First-principles data

Within DFT (r2SCAN), Cu2PdHf2 in I4/mmm, #139 (remark: without LO-TO splitting) is found to have a highest zone-center phonon frequency of 180 cm-1.
Within PET-OMAD-S (machine-learned potential), Pb3BaTe4 in Cmmm, #65 (remark: without LO-TO splitting) is found to have a highest zone-center phonon frequency of 112 cm-1.